Simulation summary

PBE+D3(BJ) run on Al₄Se₃S in #156, -0.5% axial strain in the [112̄0] direction finished: average volume per atom = 23.7 A^3/atom
PET-OMat-S (machine-learned potential) run on CoNiGeSi in #4 finished: shear modulus (VRH average) = 65.33 GPa, Hill-averaged Young's modulus = 173.7 GPa
TPSS run on Lu₂YAlO₆ in #87 finished: electron band mass = 0.33 m_e
DFT-LDA run on TiTe₂, nanosheet finished: computed Eg = 0.00 eV
DFT (PBE) run on κ-Fe₃AlC in #221, (110)-plane biaxial strain: -2.25%, cell clamped out of plane (remark: doubtful) finished: E_strain = 15.13 meV/atom, ⟨σ∥⟩ (tension positive) = -11.33 GPa
r2SCAN meta-GGA run on zinc-blende FeN in #216, +0.8% axial strain in the [110] direction finished: N(E) within ~0.2 eV of EF = 0.540 states/eV per atom, average vF = 4.132 10⁵ m/s
DFT (PBEsol) run on Fe₄GeSi₃ in #146 (remark: without LO-TO splitting) finished: maximum zone-center phonon frequency (no LO-TO splitting) = 463 1/cm
DFT (PBE) run on Ga₂TeSe, nanosheet, -1% uniaxial strain along the shortest lattice vector finished: E_strain = 0.638 meV/atom, uniaxial stress (tension positive) = -0.591 N/m
HSE06 hybrid DFT run on MnSeO₄ in #63, (001)-layered antiferromagnetic order finished: computed direct gap Eg,dir = 3.716 eV, maximum site-projected spin moment = 4.583 μ_B [measured: MnSeO4 (α, NiSO4 type, Cmcm): ordered moment = 4.76 μB (for Mn, 5 K, neutron diffraction)]
DFT (PBE) run on ZrNb7N8 in C2/m, +2% biaxial strain in the (010) plane, other dimensions held finished: average nearest-neighbour interatomic distance = 2.222 angstrom, minimum first-shell coordination distance d_min of N = 2.204 angstrom, largest N–ligand distance in the first coordination shell = 2.423 angstrom
PET-OMAD-S+D3(BJ) (machine-learned potential) run on Sc₄Se₃Te₃ in #10 finished: compression modulus = 43 GPa
TPSS run on HfTa₂N₃ in #164 (remark: doubtful: it includes the strain energy of another functional's geometry) finished: formation enthalpy = -1.22 eV per atom